{"formula": "NaAg₄Cl₅", "sg": "C2/m, no. 12", "xc": "DFT-PBE", "mean distance from the Cl site to its 6 nearest neighbours [Å]": 2.811}